{"compound": "carbon(0001) [P63/mmc]/cadmium telluride (110) [F-43m] interface", "method": "r²SCAN+rVV10", "shortest film–substrate distance [Å]": 3.63, "interface dipole potential [eV]": -0.20}
{"compound": "gallium nitride with an Al0.7Sc0.3O1.29N0.14 overlayer", "method": "dielectric-dependent PBE0", "remark": "a learned potential made the glass", "theoretical forbidden gap width of the dielectric [eV]": 5.970}
{"compound": "gallium phosphide (110) [F-43m] with an aluminum fluoride (10-14) [R-3c] overlayer", "method": "r²SCAN+rVV10 with HSE06 band edges", "E_v(AlF3) - E_v(GaP) [eV]": -6.81, "E_c(AlF3) - E_c(GaP) [eV]": 1.73}
{"compound": "Cmcm CrB(021) on R-3c CaCO3(10-14)", "method": "r²SCAN+rVV10 with HSE06 band edges", "remark": "this method failed a lab check: a barrier's change between two metals on one substrate", "Schottky barrier Φ_n [eV]": 3.62, "Schottky barrier Φ_p [eV]": 3.51}